Simulation summary

compound; method; remark; ρ [g/cm³]; Young modulus [GPa]; average coordination number; mean nearest-neighbour bond distance [Å]; energy of formation ΔE_f [eV per atom]
Se-S-Te-As glass (31 at.% S, 15 at.% Te and 13 at.% As, balance Se); r²SCAN+rVV10; a learned potential made the glass; 3.990; 14.4; 2.16; 2.375; 0.0698
Ge-Te-Sb-S glass (27 at.% Te, 20 at.% Sb and 18 at.% S, balance Ge); r²SCAN+rVV10; a learned potential made the glass; 5.150; 30.3; 3.00; 2.638; -0.0151